Computed values

| Crystal | Symmetry | System | Method | Remark | Result | lab value |
|---|---|---|---|---|---|---|
| TiIrSi2 | P21/m | +2.25% uniaxial strain along [001], other dimensions held | DFT (PBEsol) | - | average nearest-neighbor distance 2.441 Å; shortest center-to-vertex distance in the Ti coordination polyhedron 2.448 Å; first-shell Ti bond distance (max.) 2.678 Å | - |
| rock-salt YN | Fm-3m, #225 | under uniaxial strain of -0.8% in the [110] direction | DFT (PBE) | - | total energy per atom referenced to zero strain 0.975 meV/atom; σ_uniaxial (tensile > 0) -2.406 GPa | - |
| Fe3KF10 | Pma2, #28 | - | PBE+U | - | cell length a 7.692 Å; length of lattice vector b 6.511 Å; length of lattice vector c 7.388 Å | - |
| Sn2Li2C3 | R3m, #160 | +0.8% isotropic strain within the (0001) plane | PET-OMAD-S (machine-learned potential) | - | volume 14 Å3/atom | - |
| Sb4PO4I | C2/m, #12 | - | r2SCAN meta-GGA | - | calculated energy band gap 0.2 eV | - |
| δ-MoN | P63mc | +1.2% uniaxial strain along [0001] | PET-OMAD-S (machine-learned potential) | - | total energy per atom referenced to zero strain 2.369 meV/atom; σ_uniaxial (tensile > 0) 6.151 GPa | - |
| CdTeMoO6 | P-421m | - | HSE06@PBE | - | calculated lowest direct band-gap energy E_dir 4.646 eV | band gap = 3.59 eV (tetragonal) |
| NiCo3Si8 | R-3m, #166 | under uniaxial strain of +1% in the [11-20] direction, other dimensions fixed | PET-OMAD-S (machine-learned potential) | - | total energy per atom referenced to zero strain 1.180 meV/atom; σ_uniaxial (tensile > 0) 3.006 GPa | - |
| AlBN2 | C2/m, #12 | - | rev-vdW-DF2 | - | volume 11 Å3/atom | - |
| W2C | Pbcn, #60 | under uniaxial strain of +0.8% in the [001] direction | DFT (PBEsol) | - | volume 12 Å3/atom | - |
| GaAgO2 | R-3m, #166 | at the lattice parameters of AgInO2 | optB88-vdW | - | C44 25.46 GPa; Voigt-Reuss-Hill Poisson ratio ν_VRH 0.348 | - |
| ordered AlSe0.5S0.5 | P-3m1, #164 | at the lattice parameters of Ga2SeS | r²SCAN+D3(BJ) | - | calculated lowest direct band-gap energy E_dir 2.717 eV | - |
| NiCoFe | I4mm, #107 | - | DFT (PBEsol) | - | density of states N(E) averaged over approximately E_F ± 0.2 eV 1.133 states/eV per atom; Fermi velocity averaged over the Fermi surface 2.626 10⁵ m/s; spin polarisation in the vicinity of the Fermi level -66.37 %; maximum spin magnetic moment on a single atom 2.493 μ_B; Drude ħω_p (rms average over x, y and z) 6.020 eV; ω_p (basal plane) 6.171 eV | - |
| B1 NaH | - | -1% isotropic strain within the (001) plane | DFT (PBEsol) | - | wavenumber of the lowest-lying optical phonon at the Brillouin zone centre (negative if imaginary) 494.3 cm^-1; average high-frequency dielectric constant 3.262; zero-frequency electronic refractive index (directional average) 1.806; birefringence n_∥ − n_⊥ relative to the optic axis 0.009 | unstrained NaH (Fm-3m): refractive index = 1.47 (at 589 nm, 298 K) |
| TiZrSr2O6 | Fm-3m, #225 | at the lattice parameters of Ba2ZrTiO6 | HSEsol | - | calculated energy band gap 3.7 eV | - |
| Mo2Nb | I4/mmm, #139 | - | optB88-vdW | - | wavenumber of the lowest-lying optical phonon at the Brillouin zone centre (negative if imaginary) 183.4 cm^-1 | - |
| Zn2HgSeTe2 | P3m1, #156 | - | r2SCAN meta-GGA | - | cell length a 4.340 Å; length of lattice vector c 10.59 Å; ρ_calc 6.394 g cm⁻³; average nearest-neighbor distance 2.583 Å; shortest center-to-vertex distance in the Hg coordination polyhedron 2.682 Å; first-shell Hg bond distance (max.) 2.814 Å | - |
| ordered Sn0.5Ge0.5 | P6_3mc, #186 | +1.2% isotropic strain within the (11-20) plane | B3PW91 | - | calculated lowest direct band-gap energy E_dir 0.309 eV | - |
| ordered In0.75Ga0.25Se | - | isolated sheet, strained +2% along both in-plane axes | HSE06@PBE | - | calculated lowest direct band-gap energy E_dir 2.135 eV | - |
| TaSi4C4Sn | R3m | - | rev-vdW-DF2 | - | volume 13 Å3/atom | - |
| VLaLiAs2 | Pmmm, #47 | - | rSCAN | doubtful: it includes the strain energy of another functional's geometry | heat of formation -0.9 eV per atom | - |
| CdI2-type HfSe2 | - | -1.5% isotropic strain within the (0001) plane | SevenNet-0+D3(BJ) (machine-learned potential) | - | wavenumber of the lowest-lying optical phonon at the Brillouin zone centre (negative if imaginary) 105.8 cm^-1 | - |
| monoclinic CrNa3F6 | - | - | PBE+U | - | heat of formation -3.1 eV per atom | - |
| ScInN2 | R-3m | +2% biaxial strain in the (0001) plane | MACE-MPA-0 (machine-learned potential) | - | wavenumber of the lowest-lying optical phonon at the Brillouin zone centre (negative if imaginary) 84.17 cm^-1 | - |